antipolar orthorhombic (Pbca) ZrO$_2$ with Al on 6.25% of the cation sites and compensating vacancies on 1.56% of the O sites, the dopants filling adjacent cation planes in turn normal to the polar phase's c axis (stress-free, Zr30Al2O63 cell) was studied in DFT-LDA (remark: not checked against measurements), where its energy relative to the polar o-phase (Pca2_1) equals -1.6 meV per formula unit.
A palladium interstitial (Pd$_{i}$) in YAG (Al$_5$O$_{12}$Y$_3$) was studied in r2SCAN with HSE06 band edges (remark: a lower state may be missing; less sure for a partly filled d or f shell; an unsure finite-size correction; the carriers may be the host's own; a charge may not be stable; the host's gap may be too narrow), where its (3+/4+) charge transition level above the VBM equals 0.74 eV and its (3+/4+) charge transition level below the CBM equals 5.51 eV.
Within ωB97M-V/SMD//B3LYP-D4, the aqueous cleavage of the Si-O bond of Si(OH)2F-OSi(OH)3 (a cluster model of SiO2) by HF (6 further explicit waters, etchant at 1 mol/L, an alternative to the lowest path found, associative path) (remark: this method missed its lab check) is found to have a Gibbs free energy barrier at 25 °C (largest rise from the reactants or any preceding minimum) of 32.7 kJ/mol.
an interstitial O$_2$ molecule in a-InGaO with In:Ga = 1:5 (at a site beside a void where it rests at charge 0 as a triplet O2 molecule, with O bonded to no metal, and O bonded to no metal, Fermi level at the conduction band minimum, against O2 gas) was studied in DD-PBE0 (remark: a learned potential made the glass; not checked against measurements, and a related check on crystals missed; without dispersion; one site in one model), where its formation energy at charge 0 equals 0.67 eV, its formation energy at charge -1 equals -0.31 eV and its formation energy at charge -2 equals -1.70 eV.
Within HSE06 on r2SCAN+rVV10 geometries, a single layer of In$_2$O$_3$ adopting an α-In$_2$Se$_3$-type lattice (relaxed from a polar start, fourfold metal below and sixfold above) (remark: not checked against measurements; the polar form has no barrier to reversal; another form is lower than the polar one) is found to have a computed bandgap of 1.37 eV.
A Cl atom (bonded to Al) of intact adsorbed AlMe2Cl on Si(100)-(2×1) with the dangling bond of every dimer atom saturated by one F (coverage 0.85 per nm²) was studied in r2SCAN on r2SCAN+rVV10 geometries (remark: at best metastable, as a reacted form is lower), where its ground-state q$_{Bader}$(Cl) equals -0.79 e, its Bader charge on Cl in the core-hole state, including the charge of the hole equals -0.04 e and its Bader electrons gained by the adsorbate upon core-hole creation (overestimates the charge transfer) equals 0.16.
the decomposition of surface-bound CH$_3$CH(CH$_3$)OH to surface-bound CH$_3$CH(CH$_2$)OH and H on Rh(111) with 3.0 coadsorbed CH$_2$CHCH$_2$ per nm² (1.01 nm² cell) was studied in RPBE//rev-vdW-DF2 (remark: the reactant is unbound in this method, so this means little), where its activation barrier relative to the adsorbed reactant equals 1.30 eV.
Within r²SCAN, an O atom (bonded to 3 Ga; 2.37 Å from the defect) at interstitial H (charge -1; as a hydroxyl; nearest metals Ga at 2.3 Å, Ga at 2.4 Å, Ga at 2.4 Å, Zn at 2.7 Å and Ga at 3.1 Å) in amorphous Ga-Zn oxide (Ga:Zn = 5:1) (remark: such values missed their lab check; a learned potential made the glass; metals trap two of the electrons; includes a lasting rearrangement of the glass) is found to have a nuclear quadrupole coupling constant C_Q of ¹⁷O of 5.62 MHz and an asymmetry parameter η of the electric field gradient tensor of 0.19.
the gas-phase protolysis Pt(CH3)3Cp + CH3OH → Pt(CH3O)(CH3)3 + CpH was studied in ωB97M-V//ωB97X-D3(BJ) (remark: this method missed its lab check on activation energies; the saddle lies below the separated products), where its 298 K activation enthalpy for the singlet channel measured from the separated-reactant asymptote equals 91.3 kJ/mol.
Within r²SCAN, an O atom (bonded to 1 Ga and 2 Zn; 3.49 Å from the defect) at an O vacancy (charge +2; the missing O was bonded to 2 Ga and 1 Zn; nearest metals Ga at 3.0 Å, Zn at 3.0 Å, Ga at 3.0 Å, Ga at 3.0 Å and Ga at 3.7 Å) in amorphous gallium-zinc oxide (1:1 Ga:Zn) (remark: not checked against measurements; a learned potential made the glass; includes a lasting rearrangement of the glass; without the cell's charged background, about 0.2 eV higher per unit of positive charge; with the core hole its sign may differ) is found to have an initial-state ΔBE(O 1s) vs. the O mean in the defect-free film of -0.47 eV and an initial-state O 1s core-level binding energy shift relative to the same atom in the defect-free structure of 0.14 eV.
The reaction O-SiH2(NEt2)* + H2O → O-SiH(NEt2)(OH)* + H2 (co-reactant's ligand exchange; following O-H* + SiH2(NEt2)2 → O-SiH2(NEt2)* + HNEt2; the grafted Si is bonded to one O of the surface) on (101) face of α-cristobalite (SiO$_2$) bearing 4.9 single silanols (≡Si–OH) per square nanometre (1.63 nm² cell) was studied in HSE06-D3(BJ)//r2SCAN+rVV10 with a ωB97M-V cluster correction (remark: r2SCAN+rVV10 missed its lab check on barriers; a higher saddle may lie on the way), where its activation energy from the adsorbed state equals 1.78 eV, its barrier height measured from the separated reactants equals 1.06 eV and its E(TS) − E(adsorbed products) equals 1.71 eV.
Within PBEsol ΔSCF on r2SCAN+rVV10 geometries, a surface Zn atom (bonded to 3 O, and to N of the adsorbate; 1.1 Å below the adsorbate-free surface's top heavy atom; one of 2 alike) beside intact adsorbed Hf(NMe2)4 on hydroxyl-terminated wurtzite ZnO(0001) with bridging OH at a surface density of 5.6 nm⁻² (coverage 0.92 per nm²) (remark: its lab check passed, but had no case like this; the slab has an unscreened polarization field; the slab's own field lowers the top's lines by roughly 0.2 eV against the substrate's; its calibration, in a metal, may not carry over; a bond of the surface opens) is found to have an E$_B$(Zn 2p3/2) (adsorbate-free surface E$_{vac}$ = 0, calibrated to one experimental line) of 1024.10 eV.
F⁻ attack on a SiF$_3$-NHBH$_2$ cluster representing SiBN with Si–N bond rupture in aqueous medium (3 further explicit waters, etchant at 1 mol/L, associative path) was studied in ωB97M-V/C-PCM//B3LYP-D4 (remark: this method missed its lab check; the change with temperature is unreliable; ωB97M-V's Si-N barriers are far below those from measured etch rates), where its log10 of the Eyring rate constant per bond (s⁻¹) at 80 °C and 1 M etchant equals 0.9.
Within HSE06 ΔSCF on r2SCAN+rVV10 geometries, a Mg atom (bonded to 3 O of the surface) of the adsorbed product of the step O-H* + O-Mg(C5H5)* → (O)2Mg* + CpH (earlier: MgCp2 binds at O-H and loses Cp as CpH) on surface-hydroxylated (0001) α-Al$_2$O$_3$ (areal density of bridging OH = 15.3 nm⁻²) (coverage 0.73 per nm²) (remark: not checked against measurements; the product may have lower forms) is found to have a Mg 2p3/2 binding energy shift with respect to the Mg atom bonded to 10 C in MgCp2 vapour of -2.59 eV.
Within HSE06 on r2SCAN geometries, an O atom (bonded to 2 In and 1 Ga; 3.26 Å from the defect) at an O vacancy (charge 0; the missing O was bonded to 3 In and 1 Ga; nearest metals In at 1.7 Å, In at 2.3 Å, Ga at 2.5 Å, Ga at 2.8 Å and In at 2.8 Å) in amorphous In-Ga-Zn oxide (In:Ga:Zn = 2:3:1) (remark: such values missed their lab check; a learned potential made the glass) is found to have a nuclear quadrupole coupling constant C_Q of ¹⁷O of 5.32 MHz.
An oxygen-site vacancy adjacent to a fluorine atom occupying an oxygen lattice site (V$_{O}$–F$_{O}$) in hafnon (HfO$_4$Si) (charge +3, atom: F with 2 Hf at 2.09 to 2.20 Å and 2 O at 2.40 to 2.53 Å, part of the defect) was studied in HSE06 ΔSCF on r2SCAN geometries (remark: such values missed their lab check, which had only other elements), where its F 1s core-level shift with respect to F_O in the +1 charge state equals -2.63 eV.